{"compound": "Ta2NbSi3C6", "space_group": "P3m1, No. 156", "method": "MACE-MPA-0 (machine-learned potential)", "remark": "without LO-TO splitting", "highest Γ-point phonon frequency [1/cm]": 694}
{"compound": "CoB (cobalt boride)", "space_group": "Pnma, No. 62", "system": "(010) in-plane biaxial strain of +1.5%", "method": "DFT-r2SCAN", "remark": "without LO-TO splitting", "highest Γ-point phonon frequency [1/cm]": 757}
{"compound": "intermetallic Ni5Au", "space_group": "P4/mmm, No. 123", "method": "EAM (force field)", "remark": "without LO-TO splitting", "highest Γ-point phonon frequency [1/cm]": 291}
{"compound": "SrAg2Y", "space_group": "Fm-3m", "method": "PET-OMat-S (machine-learned potential)", "remark": "without LO-TO splitting", "highest Γ-point phonon frequency [1/cm]": 136}